Computed values

compound	space group	case	theory	calculated lowest direct bandgap [eV]
monoclinic NbRhSe₂Te₂	Pm	2D form, 1 layer	r²SCAN+rVV10	0.311
orthorhombic GaIn₄P₄Sb	Imm2	(100) slab, 6.3 Å film	HSE12s+SOC	0.823
tetragonal Ag₂O₄SiZn	I-4	(100) slab, 4.9 Å film	HSE06	3.435
Sc2InN3	Pmmn	-	EV93	1.217